Calculated properties

interstitial O near the interface of SiO2 on 4H-SiC(11-20), 0.0 Å into the amorphous SiO2 from interface 1, bonded to 3 Si at charge +2, bonded to 2 Si at charge -2 / DFT (r2SCAN) (remark: one site in one model; a metastable level in HSE06; includes a wider rearrangement of the stack; the defect moves or rebonds away from this site; its depth differs with its charge; the same calculation in HSE06 missed its lab check) / (+2/+1) charge transition level above the VBM of 4H-SiC 0.91 eV / (+1/0) charge transition level above the VBM of 4H-SiC 0.49 eV